* vanadium rhodium arsenide VRhAs (space group #62): DFT-r2SCAN average vibrational frequency of the vanadium atoms 194 cm⁻¹, average vibrational frequency of the rhodium atoms 172 cm⁻¹, average vibrational frequency of the arsenic atoms 210 cm⁻¹
* calcium platinum germanide Ca2PtGe3 (space group #191): DFT-r2SCAN average vibrational frequency of the calcium atoms 154 cm⁻¹, average vibrational frequency of the platinum atoms 96 cm⁻¹, average vibrational frequency of the germanium atoms 162 cm⁻¹
* SrLaCuTe2Se (space group Cmcm): r2SCAN+rVV10 average vibrational frequency of the strontium atoms 94 cm⁻¹, average vibrational frequency of the lanthanum atoms 111 cm⁻¹, average vibrational frequency of the copper atoms 96 cm⁻¹, average vibrational frequency of the tellurium atoms 101 cm⁻¹, average vibrational frequency of the selenium atoms 132 cm⁻¹
* DyTiO3Cl (space group C2/m): DFT-r2SCAN average vibrational frequency of the dysprosium atoms 129 cm⁻¹, average vibrational frequency of the titanium atoms 312 cm⁻¹, average vibrational frequency of the oxygen atoms 443 cm⁻¹, average vibrational frequency of the chlorine atoms 172 cm⁻¹
* ZnGa2S4 (space group P-42m): DFT-r2SCAN average vibrational frequency of the zinc atoms 150 cm⁻¹, average vibrational frequency of the gallium atoms 183 cm⁻¹, average vibrational frequency of the sulfur atoms 270 cm⁻¹
* Dy4CrGa12 (space group Im-3m): DFT-r2SCAN average vibrational frequency of the dysprosium atoms 106 cm⁻¹, average vibrational frequency of the chromium atoms 197 cm⁻¹, average vibrational frequency of the gallium atoms 136 cm⁻¹
* potassium sodium indium chloride K2NaInCl6 (space group #14): r2SCAN+rVV10 average vibrational frequency of the potassium atoms 105 cm⁻¹, average vibrational frequency of the sodium atoms 165 cm⁻¹, average vibrational frequency of the indium atoms 135 cm⁻¹, average vibrational frequency of the chlorine atoms 151 cm⁻¹
* stannite-type AZTS: DFT-r2SCAN average vibrational frequency of the silver atoms 67 cm⁻¹, average vibrational frequency of the zinc atoms 139 cm⁻¹, average vibrational frequency of the tin atoms 142 cm⁻¹, average vibrational frequency of the sulfur atoms 250 cm⁻¹